DFT results

## H interstitial in amorphous In-Sn-Zn-O (In:Sn:Zn = 4:1:1), charge -1, with H bonded to Sn at 1.70 Å, and 2.30 Å from the nearest O
r2SCAN results
remark: a learned potential made the glass; this method's wavenumbers just missed their lab check
frequency of the highest harmonic H mode: 1951 1/cm
H Bader charge: -0.33 e

## amorphous indium gallium oxide with an atomic In:Ga ratio of 2:1, O atom (bonded to 4 In; 3.34 Å from the defect) at an O vacancy (charge 0; the missing O was bonded to 3 In; nearest metals In at 1.6 Å, In at 1.9 Å, In at 2.3 Å, In at 3.3 Å and In at 3.5 Å)
r2SCAN results
remark: such values missed their lab check; a learned potential made the glass
¹⁷O quadrupolar coupling constant C_Q: 2.55 MHz
quadrupolar asymmetry parameter ηQ: 0.55

## monoclinic gallium oxide, In-Si pair (In_Ga–Si_Ga), charge +1, at a 6-fold site of Ga and a 4-fold site of Ga, C1 symmetry, atom: the defect's Si, with 4 O as neighbours
r2SCAN results
on-site IFC along the stiffest principal axis (rest of the lattice fixed): 44.7 eV/Å²
middle eigenvalue of the on-site force-constant matrix with all other atoms held fixed: 43.2 eV/Å²
self-force constant along the softest principal axis with the rest of the lattice frozen: 37.0 eV/Å²

## amorphous gallium zinc oxide with an atomic Ga:Zn ratio of 1:5, Zn atom (bonded to 3 O and 1 H; to 4 O without the defect; 1.62 Å from the defect) at interstitial H (charge -1; as H on metal; nearest metals Zn at 1.6 Å, Zn at 1.6 Å, Zn at 2.8 Å, Zn at 2.9 Å and Zn at 3.2 Å)
LAK on r2SCAN geometries results
remark: such values missed their lab check; a learned potential made the glass; usually not the lowest form at this charge; includes a lasting rearrangement of the glass
⁶⁷Zn quadrupolar coupling constant C_Q: 12.4 MHz

## fivefold site on the (100) surface of ScF3, reaction Sc* + 3 F* + 2 THF(g) → Sc vacancy + ScF3(THF)2(g) at a top Sc atom (originally bonded to 5 F), 1.62 nm² cell
rev-vdW-DF2//r2SCAN+rVV10 results
remark: not checked against measurements; includes a rearrangement of the surface; the vacancy's form may be peculiar to r2SCAN+rVV10
ΔE_overall per atom removed: 2.76 eV

## (10-10) face of AlN with all outermost Al singly NH2-terminated and all outermost N singly H-terminated, reaction N-AlMeCl* + H → N-AlMe* + HCl (ligand's removal by a hydrogen atom; following N-H* + AlMe2Cl → N-AlMeCl* + CH4; the grafted Al is bonded to one N and one NH2 of the surface), 0.93 nm² cell
r2SCAN+rVV10 results
reaction-induced change in the cell's outward surface dipole, with any gaseous byproduct removed, relative to the surface before the step: 0.03 e Å

## the aqueous reaction Si(CH3)2(CH2Cl)(OSiH3) + H3PO4 → Si(CH3)2(CH2Cl)(OP(O)(OH)2) + SiH3(OH), undissociated molecules at 1 mol/L in pure water, no explicit solvent
r2SCAN-D4/SMD//B3LYP-D4 results
remark: checked against only a few measurements
ΔG_rxn at 25 °C: 5.0 kJ/mol

## bare NiAl(110), surface Al atom (bonded to 6 Ni and 4 Al, and to O of the adsorbate; 0.1 Å above the adsorbate-free surface's top heavy atom) beside intact adsorbed phenol, coverage 1.08 per nm²
r2SCAN on r2SCAN+rVV10 geometries results
ground-state Bader charge of Al: 1.68 e
Bader charge of Al with the core hole (hole charge included): 0.20 e